DFT results

Q: What does r2SCAN meta-GGA give for SrZnB2O5 (C2)?
A: The calculated band gap is 4.26 eV.

Task: estimate the r2SCAN+U result for Fe3Zn2MgO8 (R-3m).
Answer: calculated band gap 0.00 eV

Q: What does HSE06 hybrid DFT give for La2P4O13 (C2/c)?
A: The calculated band gap is 7.24 eV.

Task: estimate the r2SCAN meta-GGA result for V5Ni4P4 (I4/m).
Answer: calculated band gap 0.00 eV

Q: What does HSE06 hybrid DFT give for CrPSe2S2 (C2/m)?
A: The calculated band gap is 1.46 eV.

Q: What does HSE06 hybrid DFT give for CuBaP (I41md)?
A: The calculated band gap is 0.89 eV.

Task: estimate the HSE06 hybrid DFT result for InCdAsS (R3m).
Answer: calculated band gap 0.92 eV

Task: estimate the r2SCAN meta-GGA result for SnPdRuMn (I-4m2).
Answer: calculated band gap 0.00 eV

Task: estimate the r2SCAN meta-GGA result for K3ReClF6 (P4/mbm).
Answer: calculated band gap 2.66 eV

Q: What does HSE06 hybrid DFT give for LaPTe (P21/m)?
A: The calculated band gap is 0.00 eV.

Task: estimate the r2SCAN meta-GGA result for CuZrSi (P4/nmm).
Answer: calculated band gap 0.00 eV

Task: estimate the HSE06 hybrid DFT result for Ag2CaSrP2 (P-3m1).
Answer: calculated band gap 0.85 eV

Q: What does r2SCAN meta-GGA give for IrHfCaO6 (P-31c)?
A: The calculated band gap is 0.82 eV.

Q: What does HSE06 hybrid DFT give for NpTeCl (Pmmn)?
A: The calculated band gap is 2.07 eV.

Q: What does HSE06 hybrid DFT give for AmGe(PO4)2 (C2/m)?
A: The calculated band gap is 1.68 eV.

Q: What does r2SCAN+rVV10 give for PdRb4P2S8 (P-1)?
A: The calculated band gap is 1.94 eV.

Q: What does HSE06 hybrid DFT give for CuSe2O5 (C2/c)?
A: The calculated band gap is 3.68 eV.

Q: What does HSE06 hybrid DFT give for PuInSr2O6 (P21/c)?
A: The calculated band gap is 2.84 eV.

Q: What does HSE06 hybrid DFT give for AgPmBaTe3 (Cmcm) (remark: 4f levels left out)?
A: The calculated band gap is 1.31 eV.

Q: What does r2SCAN meta-GGA give for BaRh2Zn2 (Fddd)?
A: The calculated band gap is 0.00 eV.

Q: What does HSE06 hybrid DFT give for C11H15BO3 (P-1)?
A: The calculated band gap is 4.27 eV.

Task: estimate the r2SCAN+rVV10 result for PbAg4Cl6 (Cm).
Answer: calculated band gap 1.93 eV

Q: What does HSE06 hybrid DFT give for Rb3NbPo4 (I-43m)?
A: The calculated band gap is 1.45 eV.

Q: What does HSE06 hybrid DFT give for SrBa2I6 (P-62m)?
A: The calculated band gap is 3.70 eV.